DFT results

We ran TPSS on YGaSc₃N₅ (Cm) (remark: doubtful: it includes the strain energy of another functional's geometry) and found that its mixing energy relative to Y₂Sc₃N₅ and Ga₂Sc₃N₅ in the C2/m structure is 32.00 meV atom⁻¹. When Y₃GaSc₆N₁₀ (Pm) is calculated with DFT-LDA (remark: doubtful: it includes the strain energy of another functional's geometry), the mixing energy relative to Y₂Sc₃N₅ and Ga₂Sc₃N₅ in the C2/m structure is 24.63 meV atom⁻¹.